Calculated properties

Pb2CdSnSe4 in P2/m, neutral Se-on-Cd antisite, 32-atom cell, from the pure elements by HSE06 hybrid DFT (remark: doubtful: it includes the strain energy of another functional's geometry) -> defect formation enthalpy ΔHf 2.15 eV
intermetallic IrRh₅Al₆ in #12, Ge substituting for Al (next to 2 Ir and 6 Rh), 1 in every 18 substituted by r²SCAN+SOC -> DOS within ~0.4 eV of EF 0.369 states/eV per atom
SrNbO₃ (strontium niobium oxide) in #167, neutral Sr monovacancy, supercell of 40 atoms by DFT (PBEsol) (remark: doubtful) -> DOS within ~0.4 eV of EF 0.235 states/eV per atom
Sn₃Ti₂SSe₉ in #8 by DFT-LDA (remark: doubtful: it includes the strain energy of another functional's geometry) -> formation energy per atom -0.58 eV per atom
SrCaSi₄ (strontium calcium silicide) in #119 by HSE03+SOC -> DOS within ~0.2 eV of EF 0.245 states/eV per atom
BaPt2GeBi in P21/m, (100) surface, 19.1 Å film by r²SCAN+SOC -> DOS within ~0.2 eV of EF 0.438 states/eV per atom
BiHf₄AsP₂ in #187, Y substituting for Hf (3-fold site), 1 in every 16 substituted by HSE06 hybrid DFT -> DOS within ~0.4 eV of EF 0.261 states/eV per atom
CdTlF₂Br in #99, 2D slab, 1-layer by EV93 (remark: doubtful) -> EA 1.48 eV
intermetallic Y₂NiIn in #123, (1 1 0) surface, d_slab = 12.0 Å by r2SCAN meta-GGA -> electron work function 3.38 eV
MnFe3Ni3 in R3m, Co substituting for Ni (site 1 of 3), 16.7% Co by r2SCAN meta-GGA -> DOS within ~0.4 eV of EF 0.977 states/eV per atom, spin polarization near the Fermi level -39.47 %, total spin magnetic moment of the cell 26.2 Bohr magnetons, highest spin moment of any atom 2.711 Bohr magnetons
RuGa2Al6 in P31m, neutral Ga vacancy, 27-atom cell, from the pure elements by DFT (PBEsol) -> defect formation enthalpy ΔHf 1.40 eV
Mg₂RuH₆ (magnesium ruthenium hydride) in #225, neutral H monovacancy, supercell of 72 atoms by DSH -> calculated HOMO-LUMO gap 2.062 eV, total spin magnetic moment of the cell 1 Bohr magnetons, highest spin moment of any atom 0.327 Bohr magnetons
intermetallic AuCu₃Al₂ in #141, (0 0 1) surface, d_slab = 5.7 Å by r²SCAN+rVV10 (remark: doubtful) -> electron work function 4.61 eV
intermetallic Pt₈Sn in #139, (1 1 0) surface, d_slab = 11.8 Å by DFT (PBEsol) -> electron work function 5.61 eV
Ga8Te3Se5 in Cm, sheet, 2 layers by r²SCAN+rVV10 (remark: doubtful) -> ionization potential (IP) 5.72 eV
intermetallic WAl₅ in #182, As substituting for Al (site 3 of 3), doped with 10% arsenic by HSE06 hybrid DFT -> DOS within ~0.4 eV of EF 0.244 states/eV per atom